Computed values

BaFe3(CO3)4 [R3] | r²SCAN+U | average Bader volume of Ba 21.9 Å3 | average Bader volume of Fe 10.0 Å3 | average Bader volume of C 3.1 Å3 | average Bader volume of O 13.5 Å3